Within r²SCAN+rVV10, ordered Mg0.5Cd0.5Se [#156] is found to have a V_zz at the Mg nucleus of 0.151 ×10²¹ V/m², an EFG asymmetry (Mg) of 0.00, a Mg NQCC (absolute value) of 0.729 MHz, a highest Mg NQR frequency of 0.219 MHz, a V_zz at the Cd nucleus of -0.185 ×10²¹ V/m² and an EFG asymmetry (Cd) of 0.00. delafossite CoPdO2 [R-3m] was studied in r²SCAN+U, where its ratio of absorption cross-section to particle volume for a small sphere suspended in water at wavelengths of 400 to 700 nm equals 15 μm²/μm³ and its ratio of absorption cross-section to particle volume for a small sphere suspended in water at wavelengths of 700 to 1350 nm equals 9.0 μm²/μm³. Ca2Rh2In [Immm] was studied in DFT (r2SCAN), where its V_zz at the Ca nucleus equals -2.74 ×10²¹ V/m², its EFG asymmetry (Ca) equals 0.51, its Ca NQCC (absolute value) equals 2.70 MHz, its highest Ca NQR frequency equals 0.563 MHz, its V_zz at the Rh nucleus equals -6.60 ×10²¹ V/m² and its EFG asymmetry (Rh) equals 0.08. RbZnMoF6 [#74] was studied in r²SCAN+U, where its m_h* (∥ b) equals 1.5 m₀ and its hole mass along the a-axis equals 22 m₀.